Benchmark for K3MnO4 (I-42m)

Lattice constant a
- calculated, DFT-HSE06: 6.528 Å
- experiment: 5.9 Å (β, powder, X-ray diffraction)

Lattice constant c
- calculated, DFT-HSE06: 7.015 Å
- experiment: 8.01 Å (β, powder, X-ray diffraction)